formula, symmetry, system, method, remark, Al 2p E_B(defective) − E_B(pristine) in the initial-state picture for an atom 2.8 Å from the defect centre [eV], Al 2p E_B(defective) − E_B(pristine) in the initial-state picture for an atom 3.7 Å from the defect centre [eV], "mean initial-state Al 2p binding energy shift of 2 atoms at 4.1 Å from the defect centre, relative to the pristine crystal [eV]", "mean initial-state Al 2p binding energy shift of 2 atoms at 4.4 Å from the defect centre, relative to the pristine crystal [eV]", Al 2p E_B(defective) − E_B(pristine) in the initial-state picture for an atom 6.1 Å from the defect centre [eV]
wurtzite AlN, P63mc, "Sc on Al's site next to Y on Al's site, charge 0", DFT (r2SCAN), "such values missed their lab check, which had only other elements", -0.17, 0.24, -0.11, 0.00, 0.29